optB86b-vdW gives tetragonal ordered Cs0.5Na3.5Br (P4/mmm) a cell volume per atom of 35 Å^3/atom.